Computed values

We ran r²SCAN+rVV10 on rescaled r²SCAN geometries on a Br interstitial (Br_i) in Cu [Fm-3m] (energetically most favorable site, gaseous Br2 as the Br reservoir) (remark: not checked against measurements; the small cell strains the interstitial, raising its energy) and found that its heat of solution without zero-point correction is 5.59 eV and its ZPE-corrected solution energy (ZPE from r2SCAN) is 5.62 eV.